[PET-OMAD-S+D3(BJ) (machine-learned potential)] InAl2As2Sb (space group #119): formation energy = -0.16 eV per atom